First-principles data

- Pt7InGe2 (I4/mmm): r2SCAN unscreened plasma energy of free electrons 4.41 eV, least unscreened plasma energy over polarisations 4.16 eV, lowest plasmon 18.76 eV, plasmonic quality −ε1/ε2 at 633 nm 0.20, sunlight absorbed by an opaque piece 38 %, daylight through a 10 nm film 20 %